DFT results

Task: estimate the r2SCAN+rVV10 result for SrLaAgTeSe2 [Cmcm].
Answer: band center ε_5s − E$_{VBM}$ of occupied Te states -10.59 eV, n(Te 5p) per atom summed over filled states 4.9, band center ε_5p − E$_{VBM}$ of occupied Te states -2.01 eV, n(Se 4p) per atom summed over filled states 4.9 and band center ε_4p − E$_{VBM}$ of occupied Se states -2.06 eV

Task: estimate the DFT (r2SCAN) result for Hf(CN2)2 [Pbcn].
Answer: a-axis hole effective mass 0.67 m₀, effective mass of holes in the b direction 1.4 m₀ and hole mass parallel to the c-axis 7.0 m₀

Task: estimate the DFT (r2SCAN) result for Sr$_{11}$In$_3$Al$_4$ [Fm$\bar{3}$m, no. 225].
Answer: electronic density of states at the Fermi level N(E$_F$) 0.33 per eV per atom

Q: What does DFT (r2SCAN) give for K$_2$AgIn$_3$F$_{12}$ [R$\bar{3}$m, no. 166]?
A: The calculated bandgap is 2.95 eV.

Q: What does DFT (r2SCAN) give for MnPt$_5$Ga [P4/mmm, no. 123]?
A: The wavelength of the dip in R(λ) is 520 nm and the reflectance at the dip is 59 %.

Q: What does DFT (r2SCAN) give for Ti$_3$ZnO [Cmcm, no. 63]?
A: The elastic tensor component C$_{44}$ is 79.4 GPa, the elastic tensor component C$_{55}$ is 112 GPa and the elastic tensor component C$_{66}$ is 136 GPa.

Q: What does DFT (r2SCAN) give for MnFe [Pmma, no. 51]?
A: The slope of ln(magnetic moment) vs. ln(volume) is 0.59 and the bulk modulus of elasticity is 106 GPa.

Task: estimate the r2SCAN shifted to the HSE06 gap result for AgSiTeO6 [C2/c].
Answer: n$_b$(589 nm) 2.68, refractive index at 589 nm for light polarized at 36° to a 3.00 and n (λ = 589 nm, E at 39° to c) 3.79

Q: What does DFT (r2SCAN) give for Sc2CuZn3 [Pmm2]?
A: The electronic density of states at the Fermi level N(E$_F$) is 0.50 per eV per atom.

Q: What does r2SCAN+U shifted to the HSE06 gap give for AgCuFeO$_4$ [C2/m, no. 12]?
A: The refractive index at 589 nm for light polarized at 6° to a is 2.03, the n$_b$(589 nm) is 3.24 and the n(589 nm) nearly ⊥ ab is 3.16.

Q: What does DFT (r2SCAN) give for CaRuO$_4$ [P$\bar{1}$, no. 2]?
A: The bulk modulus K is 84 GPa.

Task: estimate the r2SCAN+rVV10 result for SrN$_2$I$_2$ [C2/m, no. 12].
Answer: n(N 2p) per atom summed over filled states 3.0, band center ε_2p − E$_{VBM}$ of occupied N states -4.75 eV, n(I 5p) per atom summed over filled states 5.7 and band center ε_5p − E$_{VBM}$ of occupied I states -0.75 eV

Task: estimate the DFT (r2SCAN) result for MgFeGe4 [I4/mcm].
Answer: heat of formation 0.09 eV/atom

Task: estimate the DFT (r2SCAN) result for V6Mo5Pt [Immm].
Answer: heat of formation -0.25 eV/atom

Task: estimate the DFT (r2SCAN) result for CaMg$_8$Ag$_4$ [I4/mmm, no. 139].
Answer: shortest Ag–Ag bond length 2.83 Å, nearest-neighbour Mg–Ag distance 2.85 Å and nearest-neighbour Ca–Mg distance 3.38 Å

Task: estimate the r2SCAN+U result for BaCa$_2$VF$_8$ [P2/m, no. 10].
Answer: electron effective mass at 7° from c* 0.54 m₀, electron effective mass along b 0.59 m₀ and electron effective mass along a direction 7° from [100] 0.64 m₀

Q: What does DFT (r2SCAN) give for Y2MgGa3 [Fmmm]?
A: The average imaginary part of the interband relative permittivity (800–2500 nm) is 29.

Q: What does DFT (r2SCAN) give for Sc3Mg3Rh2 [P-62m]?
A: The heat of formation is -0.49 eV/atom.

Task: estimate the DFT (r2SCAN) result for AgGaAl$_6$ [P4/mmm, no. 123].
Answer: heat of formation 0.13 eV/atom

Task: estimate the DFT (r2SCAN) result for Sc9InAl2 [P4/mmm].
Answer: product of resistivity and electron mean free path along the least favourable axis 31.1 ×10⁻¹⁶ Ω m² and current spin polarisation P 20 %

Q: What does r2SCAN+rVV10 give for BaPd$_2$SnBi [P2$_1$/m, no. 11]?
A: The V$_{zz}$ at the Bi nucleus is -51.3 ×10²¹ V/m², the EFG asymmetry (Bi) is 0.26, the magnitude of the Bi quadrupole coupling constant is 523 MHz and the highest ν$_{NQR}$(Bi) is 86.8 MHz.

Q: What does DFT (r2SCAN) give for LiBaLaS$_3$ [Pnma, no. 62]?
A: The non-SOC r2SCAN band gap is 2.21 eV.

Q: What does r2SCAN+rVV10 give for I [Immm]?
A: The ε″ (interband, 0.5 eV) is 1.7, the ε″ (interband, 0.75 eV) is 1.3, the ε″ (interband, 1 eV) is 0.78, the ε″ (interband, 1.25 eV) is 0.50, the ε″ (interband, 1.5 eV) is 0.30 and the ε″ (interband, 2 eV) is 0.11.

Task: estimate the DFT (r2SCAN) result for Y$_2$Ir$_5$InSi$_2$ [P4/mbm, no. 127].
Answer: 450 nm reflectance 43 %, 550 nm reflectance 55 %, 633 nm reflectance 57 % and 650 nm reflectance 58 %